Simulation summary

| Formula | Case | Method | Remark | Result |
|---|---|---|---|---|
| Ti(C2H4)CpCl2 adsorbed on Al-terminated Al3Ti(110) | - | rev-vdW-DF2 | some starts fell apart, so it may be short-lived | net QTAIM charge on the adsorbate -2.48 e; ΔΦ upon adsorption (1 adsorbate per 1.87 nm²) -0.10 eV; highest harmonic vibrational frequency of the adsorbate 3136 cm⁻¹ |
| densified a-SiO₂ | reaction Si-O + HF → Si-F + H-O of one molecule with one Si-O bond, for one representative 1.63 Å Si–O bond, attacked Si coordinated by 4 O, leaving O by 2 Si, Si–O–Si angle 148° | transition-state theory on r²SCAN+rVV10 | not checked against measurements; the glass is a bond-switching model; no tunnelling or back reaction | log10 of the frequency factor in s⁻¹ at 25 °C, zero-point term included 13.9; common logarithm of the rate constant in s⁻¹ at T = 400 °C, given a molecule neighboring the bond 10.3; log10 per-bond rate (s⁻¹, equilibrated with 1 bar of gas, 400 °C) -2.4; log10 of the frequency factor in s⁻¹ at 400 °C, zero-point term included 13.2; common logarithm of the rate constant in s⁻¹ at T = 900 °C, given a molecule neighboring the bond 11.3; log10 per-bond rate (s⁻¹, equilibrated with 1 bar of gas, 900 °C) 0.9 |
| a-HfO₂ with a surface OH coverage of 6.7 per nm² | reaction O-H* + Hf(MeCp)2Me(OMe) → O-Hf(MeCp)2Me* + MeOH (Hf(MeCp)2Me(OMe) = methoxo(methyl)bis(methylcyclopentadienyl)hafnium) at a full inhibitor layer of (dimethylamino)trimethylsilane (bound by SiMe3(NMe2) + H* → SiC3H9* + C2H7N; 2.5 per nm²), less one molecule per cell,, cell footprint 1.19 nm², gas pressure set to 10 Pa | transition-state theory on HSE06-D3(BJ)//r²SCAN+rVV10 | not checked against measurements; one patch of a glass that a learned potential made; with estimated vibrations | base-10 logarithm of the unimolecular rate constant from the adsorbed state in s⁻¹ at 250 °C -5.8 |
| β-Si₃N₄ | carbon substitutional on silicon neighboring a phosphorus substitutional on silicon, charge 0, C1 symmetry, local vibrational mode: the highest of 4, mainly a stretch of N-P | RPBE at r²SCAN's lattice | - | harm. freq. 1270 cm⁻¹ |